DFT results

According to HSE06 (partly with r²SCAN force constants) + T-matrix and Boltzmann transport, an Al_Ge center in rutile germanium oxide (space group P4₂/mnm) (q = -1, defect density 1×10²⁰ cm⁻³, RTA at 300 K, without phonon-carrier scattering) (remark: the same calculation in r2SCAN missed its lab check on dopants that give free carriers; the defect's scattering is probably a little low) has a phonon frequency f_50 at 50% of the accumulated κ_ph of 3.9 THz and a cutoff phonon mean free path for 50% accumulation of κ_lat of 73 nm.
At the scalar-relativistic ωB97M-V level, an isolated neutral Mg–Ir atom pair (lowest state found, head-on (180° c.m. scattering), c.m. energies) (remark: not checked against measurements; lacks spin-orbit coupling, which matters here) shows an internuclear separation at closest approach for E = 1 eV of 1.876 Å, an internuclear separation at closest approach for E = 3 eV of 1.752 Å, an internuclear separation at closest approach for E = 10 eV of 1.537 Å, an internuclear separation at closest approach for E = 30 eV of 1.285 Å and an internuclear separation at closest approach for E = 100 eV of 1.014 Å.
At the RPBE on r²SCAN+rVV10 geometries level, a shorted SrRuO₃(001)/PbTiO₃(001)/SrRuO₃(001) MFM stack (tetragonal P4mm ferroelectric, SrO electrode termination) (17 cation planes thick, ending in TiO2, cubic perovskite SrRuO3 strained to fit the film, abrupt single-domain model, with Zr in place of all the outermost cations at its top interface) (remark: not checked against measurements; sensitive to spin; a band edge is near the Fermi level in r2SCAN+rVV10, so carriers may spill into the film; carriers spilled into the film in r2SCAN+rVV10, so barriers and fields reflect a pinned band edge, not the interface) shows a Φ_Bn(P↑) − Φ_Bn(P↓), averaged over both interfaces of 0.54 eV.
According to HISS, O interstitial in an amorphous In-Ga mixed oxide (In:Ga = 3:1 by moles of metal) (at a site where it rests at charge 0 as a peroxide ion, with O bonded to In at 2.18 Å, In at 2.20 Å, In at 2.37 Å, and O bonded to Ga at 2.14 Å, In at 2.19 Å) (remark: a learned potential made the glass; not checked against measurements, and a related check on crystals missed; a single hole may be bound too weakly; one site in one model) has a correlation energy U including structural relaxation of -1.82 eV.
At the ωB97M-V//ωB97X-D3(BJ) level, gaseous Au(PH3)⁻ (anion of: (phosphine)gold) shows a multiplicity of the electronic ground state of 1.
According to LDA, the Ruddlesden-Popper phase Ca₃Sn₂O₇ (orthorhombic Cmc2_1, stress-free, axes of the undistorted Ruddlesden-Popper cell, a ≤ b) (remark: not checked against measurements) has a mean Sn polar displacement ⟨u_a⟩ of 0.025 Å, an average polar displacement of Sn along b of 0.025 Å, an average polar displacement of Sn along c of 0.000 Å and an ionic polarisation (point-charge model, formal valences) of 12.8 μC/cm2.
At the ωB97M-V with measured sublimation enthalpies level, the reaction Rh(acac)(cod)(g) + 41/6 Zn(C2H5)2(g) → Rh(s) + 41/6 Zn(g) + CH2CO(g) + 56/3 C2H4(g) + CO(g) + 16/3 H2(g) (acac: acetylacetonate, cod: 1,5-cyclooctadiene) (remark: this method missed its lab check) shows a reaction enthalpy at 298 K of 17.42 eV.
According to HSE06 ΔSCF on r²SCAN+rVV10 geometries, a C atom (in CH3; bonded to 3 H, and to Si of the surface) of reacted InMe3 (split into C2H6In (on O) and CH3 (on Si)) on amorphous SiO₂ with 4.1 Si-CH₃ groups/nm² (at a coverage of 0.69/nm²) (remark: not checked against measurements; one small patch, and a learned potential made the glass; other products may be lower) has a C 1s CLS (ref.: C bonded to 3 H and In in InMe3 gas) of 0.39 eV.
According to transition-state theory on ωB97M-V//r²SCAN+rVV10, the reaction C5H9O2* + H2O → tBuCOOH + OH* at a full inhibitor layer of pivalic acid (bound by tBuCOOH + NH2* → C5H9O2* + NH3; 3.4 per nm²) on amorphous Si3N4 with 4.3 NH2 and 4.3 NH per nm² (1.16 nm² cell, gas at 10 Pa) (remark: r2SCAN+rVV10 missed its lab check on layers' densities and losses; a higher saddle may lie on the way; its edge-sharing tetrahedra may be unusually reactive; one patch of a glass that a learned potential made; the slab has a lower form) has an Arrhenius activation energy referenced to the adsorbed state at 250 °C of 1.01 eV, a log10 of the rate constant from the adsorbed state in s⁻¹ at 250 °C of 1.5, a log10(k_rev/s⁻¹) at 250 °C of -3.1 and a log10 of the reaction probability at 250 °C of -11.7.
At the ωB97X-D3(BJ) level, gaseous FeF(CO)3⁻ (triplet, anion of: tricarbonylfluoroiron) shows an iron–fluorine distance of 1.875 Å, a Fe–C distance (center to ligand) of 1.827 Å, a C–Fe–C angle of 97 deg and an angle subtended at Fe by C and F of 120 deg.
At the rev-vdW-DF2 level, the reaction Ru(tmm)* → Ru* + tmm* on Ru/Si-terminated CsCl-type RuSi(110) (tmm: trimethylenemethane) (remark: this method puts whole depositions too far uphill) shows a ΔE_r (each adsorbed species calculated separately) of 0.86 eV.
At the PBE0-D3(BJ)//ωB97X-D3(BJ) level, the production of SiH₃⁻ plus Sc(SiH₃)₂ by dissociative attachment of a free electron to vapor-phase Sc(SiH₃)₃ (remark: not checked against measurements; an electronic state is unsure) shows a thermochemical threshold E_th(0 K) of 0.89 eV.
At the r²SCAN+rVV10//rev-vdW-DF2 level, RuO(dmpd) adsorbed on Ru(10-15) (dmpd: 2,4-dimethylpentadienyl) (remark: the same calculation in rev-vdW-DF2 missed its lab check) shows a formation energy relative to Ru(s), CH₄(g), H₂O(g) and H₂(g) of 4.07 eV.
At the r²SCAN-D4//ωB97X-D3(BJ) level, Cl atom loss from gaseous CFCl₂Br to form CFClBr (remark: not checked against measurements) shows a bond dissociation energy (BDE) at 0 K of 3.03 eV.
According to LC-ωPBE-D3(BJ)/SMD//B3LYP-D4, Si(OSiH₃)₂(OH)-OSiH₃ + NH₂OH(aq) (Si–O cleavage, attack via the etchant's O, SiO₂ cluster model) (3 extra explicit H2O, [etchant] = 1 M, associative pathway) (remark: this method missed its lab check) has a Gibbs free energy barrier at 25 °C (largest rise from the reactants or any preceding minimum) of 90.2 kJ mol⁻¹ and a common logarithm of the transition-state theory (TST) rate per bond per second in 1 molar etchant at 25 °C of -3.0.
At the rev-vdW-DF2 level, CH₃C* → CH₂C* + H* on the Sc/Si-terminated ScSi(010) surface (lattice constants c < a < b) shows a stretched C-H bond length in the TS geometry (bond breaking) of 1.95 Å, a TS imaginary mode frequency with a frozen slab (absolute value) of 543 cm-1, a net atomic Bader charges summed over the adsorbate in the transition state of -1.89 e and a zero-point energy correction to the forward activation energy of -0.18 eV.